{"compound": "LaCrS3", "space_group": "Cmcm", "method": "r²SCAN", "calculated direct band gap [eV]": 1.06}
{"compound": "Co-Ni-Ga compound Co2NiGa", "space_group": "I-4m2", "method": "GGA-PBE", "net spin moment [Bohr magnetons per atom]": 0.7}
{"compound": "BrLi4O4P", "space_group": "P4/nmm", "method": "GGA-PBE", "net spin moment [Bohr magnetons per atom]": 0.0}
{"compound": "cesium cadmium fluoride (Cs2CdF4)", "space_group": "I4/mmm", "method": "r2SCAN+rVV10", "volume [Å3/atom]": 21}
{"compound": "AsCrCuO5", "space_group": "C2/c", "method": "r2SCAN+U", "formation energy per atom [eV atom⁻¹]": -1.6}
{"compound": "lithium iron oxide (Li5FeO4)", "space_group": "Aea2", "method": "GGA-PBE", "largest atom-resolved magnetic moment [Bohr magnetons]": 3.49, "μ0M [T]": 0.00, "min(E_non-FM) − EFM [meV per magnetic atom]": -10}
{"compound": "ZrPt", "space_group": "Cmcm", "method": "DFT-LDA", "formation energy per atom [eV atom⁻¹]": -1.1, "lab value": "formation enthalpy -0.99 eV/atom"}
{"compound": "nickel osmium oxide (NiOs2O6)", "space_group": "R3", "method": "r2SCAN+U", "net spin moment [Bohr magnetons per atom]": 0.2}
{"compound": "barium copper cadmium fluoride (BaCu2CdF8)", "space_group": "I422", "method": "r²SCAN", "net spin moment [Bohr magnetons per atom]": 0.0}
{"compound": "cesium calcium antimonide (CsCaSb)", "space_group": "P4/nmm", "method": "r²SCAN", "formation energy per atom [eV atom⁻¹]": -1.0}
{"compound": "rubidium manganese chromium oxide (RbMn3CrO8)", "space_group": "P-3m1", "method": "r2SCAN+rVV10", "bulk modulus [GPa]": 59}
{"compound": "Ti-Ni-Al compound TiNi2Al5", "space_group": "P4/mmm", "method": "r²SCAN", "formation energy per atom [eV atom⁻¹]": -0.5}
{"compound": "LiRh2B2", "space_group": "Fddd", "method": "r²SCAN", "volume [Å3/atom]": 13}
{"compound": "rubidium iodide (Rb4I3)", "space_group": "I4/mmm", "method": "r2SCAN+rVV10", "formation energy per atom [eV atom⁻¹]": -1.4}
{"compound": "thallium strontium bromide (TlSrBr3)", "space_group": "Cmcm", "method": "r2SCAN+rVV10", "formation energy per atom [eV atom⁻¹]": -1.8}
{"compound": "Mn3Ga4Si3N10", "space_group": "P1", "method": "r²SCAN", "largest atom-resolved magnetic moment [Bohr magnetons]": 3.81, "μ0M [T]": 0.00, "min(E_non-FM) − EFM [meV per magnetic atom]": -210}